DFT results

TaNbB4 (space group P6/mmm), 1 + 1 superlattice by PBEsol (remark: doubtful) => elastic stiffness constant C$_{12}$ 142.0 GPa